First-principles data

When iron on the gallium site (Fe_Ga) in wurtzite GaN (charge 0, spin 5/2, about C3v symmetry, nucleus: Ga with 4 N at 1.95 to 1.96 Å, 5.18 Å from the atom with the most spin) is calculated with hybrid DFT (HSE06), the quadrupole coupling eQVzz/h of ⁶⁹Ga is 2.19 MHz, the field-gradient asymmetry η is 0.00 and the net spin on the atom (in its Voronoi cell) is 0.000 electrons.

We ran r²SCAN on HSE06 geometries on the carbon-carbon pair (C_O–C_O) in beta-Ga₂O₃ (charge -1, spin 1/2, on the O site with 3 Ga at a mean 1.87 Å and the O site with 3 Ga at a mean 1.87 Å, about C2h symmetry, nucleus: Ga with 3 O at 1.85 to 1.87 Å and 1 C at 1.99 Å, 1.99 Å from the atom with the most spin, mean of 4 alike) and found that its quadrupole coupling eQVzz/h of ⁶⁹Ga is -21.1 MHz and its net spin on the atom (in its Voronoi cell) is 0.066 electrons.